Simulation summary

* orthorhombic TiTa3Si4 (Cmc2_1, orthorhombic): r²SCAN average distance from Ta to its 7 nearest neighbors 2.633 angstrom